Simulation summary

Nb5WMn4(101) surface (P4/mmm, #123), 6.0 Å film | DFT-HSE06 | computed band gap: 0.00 eV